Calculations on KC6O3NH2Cl2 (P-1) with r2SCAN+rVV10 yield an in-plane conduction-band effective mass of 11 m₀, a m*_DOS (electrons) of 6.9 m₀, a 300 K effective density of conduction-band states NC of 4.6e+20 per cm³, an energy separation to the next conduction band of 0.01 eV, a hole effective mass mh* of 2.3 m₀ and a mh* (∥ layers) of 1.5 m₀.

Calculations on Ca5MnS6 (C2/m) with DFT (r2SCAN) yield an elastic tensor component C44 of 46.1 GPa, an elastic tensor component C55 of 46.9 GPa, an elastic tensor component C66 of 41.1 GPa, an elastic tensor component C15 of -7.6 GPa, an elastic tensor component C25 of 6.6 GPa and an elastic tensor component C35 of -0.4 GPa.

Calculations on RuNb3S6 (P6322) with DFT (r2SCAN) yield an elastic tensor component C11 of 228 GPa, an elastic tensor component C12 of 67.0 GPa, an elastic tensor component C13 of 59.2 GPa, an elastic tensor component C33 of 194 GPa and an elastic tensor component C44 of 91.9 GPa.

Calculations on Ca2AgNi2V3O12 (I41/acd) with r2SCAN+U yield a me* in the ab plane of 18 m₀ and a me*[001] of 18 m₀.